Compound, System, Method, Remark, Result
hydroxylated bixbyite-type In2O3(111) (3.4 bridging OH nm⁻²), "band of the Hf-O stretch of O bonded to Hf and three In (mixed with the skeletal bend at In bonded to six O; one mode per cell) at the reacting site after the step O-H* + HfCl4 → O-HfCl3* + HCl, simulation cell of 1.8 nm²", r²SCAN+rVV10, not checked against measurements; the product may have lower forms, per-cell infrared absorption intensity for light polarized normal to the surface 110 km/mol
(110)-oriented germanium with hydrogen surface termination outside the reaction site, "band of the Ge-Si stretch of SiH3 bonded to Ge (one mode per cell) at the reacting site after the step SiH4(g) → SiH3* + H* (at two bonded surface atoms (bare Ge and bare Ge)), simulation cell of 1.4 nm²", PBEsol, not checked against measurements; the product may have lower forms, per-cell infrared absorption intensity for light polarized normal to the surface 0.0 km/mol
amorphous SiO2 with a surface OH density of 4.1 nm⁻², "band of the Si-O stretch of OH bonded to Si (mixed with the bend of OH bonded to Si; motion of the slab's own bonds; the higher in wavenumber of 2 such; one mode per cell) at the reacting site after the step O-H* + O-HfCl3* → (O)2HfCl2* + HCl (earlier: HfCl4 binds at O-H and loses Cl as HCl), simulation cell of 1.5 nm²", r²SCAN+rVV10, "not checked against measurements; one small patch, and a learned potential made the glass; the product may have lower forms", per-cell infrared absorption intensity for light polarized normal to the surface 35 km/mol
bare Co(0001), "band of the antisymmetric C-H stretch of CH2 bonded to C and S (mixed with the antisymmetric C-H stretch of CH3 bonded to C; one mode per cell) at the reacting site after the step EtSH → SEt* + H* (EtSH dissociates at a bond to H), 0.8 nm² cell", rev-vdW-DF2, not checked against measurements; the product may have lower forms, per-cell infrared absorption intensity for light polarized normal to the surface 0.1 km/mol
clean Si0.25Ge0.75(001)-2×1, "band of the rock of GeH3 bonded to Si (mixed with the motion of the slab's own bonds; 2 modes per cell) at the reacting site after the step GeH4(g) → GeH3* + H* (at the two atoms of one dimer (bare Si and bare Si)), simulation cell of 2.5 nm²", PBEsol, not checked against measurements; the product may have lower forms, per-cell infrared absorption intensity for light polarized normal to the surface 0.8 km/mol
β-Si3N4(0001) with 6.0 NH2 and 6.0 NH per nm², "band of the symmetric N-H stretch of weakly hydrogen-bonded NH2 bonded to Si (4 modes per cell) at the reacting site before the step N-MoF5* + N2H4 → N-MoF4(NHNH2)* + HF (earlier: MoF6 binds at N-H and loses F as HF; one surface proton had also moved), 1.5 nm² cell", r²SCAN+rVV10, not checked against measurements, per-cell infrared absorption intensity for light polarized normal to the surface 26 km/mol
2×1-reconstructed (100) face of silicon with one hydrogen atom chemisorbed on every dimer atom, "band of the symmetric C-H stretch of CH2 bonded to two C (mixed with the symmetric C-H stretch of CH2 bonded to C and Si; one mode per cell) at the reacting site after the step Si-H* + Si(nPr)(OMe)3 → Si-Si(nPr)(OMe)2* + MeOH, simulation cell of 1.2 nm²", PBEsol, "not checked against measurements; the product may have lower forms; rough, from few k-points", total in-plane IR intensity per cell (both components added) 6.3 km/mol
"hydroxylated α-Al2O3(0001), with 15.3 bridging OH per nm²", "band of the bend of OH bonded to two Al (the highest in wavenumber of 3 such; 5 modes per cell) at the reacting site before the step O-H* + MoF6 → O-MoF5* + HF, 1.4 nm² cell", rev-vdW-DF2, not checked against measurements, per-cell infrared absorption intensity for light polarized normal to the surface 31 km/mol
bare ruthenium (0001) substrate, "band of the antisymmetric deformation of CH3 bonded to Ru and Si (mixed with the antisymmetric deformation of CH3 bonded to Si; the higher in wavenumber of 2 such; 2 modes per cell) at the reacting site before the step Cl* + SiMe3* → SiMe3Cl (earlier: SiMe3Cl dissociates at its bond to Cl), simulation cell of 1.0 nm²", PBEsol, not checked against measurements, per-cell infrared absorption intensity for light polarized normal to the surface 0.6 km/mol
"zinc-blende ZnS(110), with one H2S for each top Zn, a third of them split into SH and H", "band of the rock of SH2 bonded to Zn (mixed with the wag of SH2 bonded to Zn; the higher in wavenumber of 2 such; one mode per cell), 1.2 nm² cell", PBEsol, not checked against measurements, per-cell infrared absorption intensity for light polarized normal to the surface 0.1 km/mol
"fluorinated hexagonal La2O3(0001), with 15.0 F per nm²", "band of the skeletal bend at La bonded to five F and three O (mixed with the antisymmetric La-F stretch of F bonded to three La; skeletal bend at La bonded to six F and two O; the lower in wavenumber of 2 such; one mode per cell), simulation cell of 1.2 nm²", r²SCAN+rVV10, not checked against measurements; one of several forms of this termination, per-cell infrared absorption intensity for light polarized normal to the surface 4.7 km/mol
"hydroxylated wurtzite ZnO(0001), with 5.6 bridging OH per nm²", "band of the bend of OH bonded to three Zn (the higher in wavenumber of 2 such; 4 modes per cell) at the reacting site before the step O-H* + MoO2Cl2 → O-MoO2Cl* + HCl, 1.1 nm² cell", PBEsol, "not checked against measurements; the slab has an unscreened polarization field; rough, from few k-points", total in-plane IR intensity per cell (both components added) 180 km/mol
amorphous HfO2 with 6.7 F atoms/nm², "band of the antisymmetric Hf-O stretch of O bonded to three Hf (mixed with the Hf-F stretch of F bonded to Hf; skeletal bend at Hf bonded to F and five O; one mode per cell), simulation cell of 1.2 nm²", PBEsol, "not checked against measurements; one small patch, and a learned potential made the glass", per-cell infrared absorption intensity for light polarized normal to the surface 3.2 km/mol
"AlN(10-10), with one NH2 on each top Al and one H on each top N", "band of the symmetric N-H stretch of weakly hydrogen-bonded NH2 bonded to Al (4 modes per cell) at the reacting site before the step N-H* + Hf(NMe2)4 → N-Hf(NMe2)3* + HNMe2, 0.9 nm² cell", PBEsol, not checked against measurements, per-cell infrared absorption intensity for light polarized normal to the surface 0.5 km/mol